DFT results

## ZnCuRhHf(110) surface (F4̄3m, cubic), 8.7 Å film
HSE06 results
electron work function: 4.37 eV

## Cu6Zn5Al (Cmmm), (010) surface, 6.3 Å film
PBEsol results
electron work function: 4.76 eV

## Zn₂Au₅(100) surface (C2/c, monoclinic), 12.7 Å film
r²SCAN+SOC results
electron work function: 4.74 eV

## Hf3Zr2C5 (I4/mmm), (110) surface, 9.3 Å film
HSE06 results
electron work function: 4.08 eV

## PdSbF₆(001) surface (Fm3̄m, cubic), 8.3 Å film
HISS results
electron work function: 6.41 eV

## Sc₂AsS(112̄0) surface (R3̄m, rhombohedral), 9.3 Å film
MS1 results
electron work function: 3.23 eV

## Y₅Te, (110) thin film, about 13 Å thick, with Sc for the outermost Y
PBEsol results
electron work function: 3.03 eV

## Sr₄Ba₅(100) surface (I4/mmm, tetragonal), 21.5 Å film
r2SCAN results
electron work function: 2.35 eV

## ordered Sr₀.₅Ca₀.₅Ga(010) surface (Amm2, orthorhombic), 8.2 Å film
vdW-DF3-opt1 results
electron work function: 2.94 eV

## Ga₆Cu₃La₂(101̄0) surface (P6̄2m, hexagonal), 19.7 Å film
r²SCAN+SOC results
remark: doubtful: the cells may differ in a second way, such as a distortion that only some of them made, so their differences needn't come from the stated change
electron work function: 3.56 eV

## InPt₅, (010) thin film, about 8 Å thick ({110} on the underlying cubic axes), with Pd for the outermost Pt
r2SCAN results
electron work function: 4.70 eV

## ordered In₀.₅Ga₀.₅S₀.₇₅Se₀.₂₅, substitutional germanium impurity at the gallium site (next to 1 In and 3 S) in a sheet, 25% Ge
r2SCAN results
remark: doubtful
electron work function: 4.64 eV